Simulation summary

Sn replacing Si at the (131) twin boundary of C54-type TiSi$_2$, 1.37 solute atoms per nm², with a the shortest axis and c the longest by DFT (r2SCAN) (remark: not checked against measurements) => E$_{seg}$ at the most stable site vs. the same site type in bulk TiSi$_2$ (negative if bound) -0.11 eV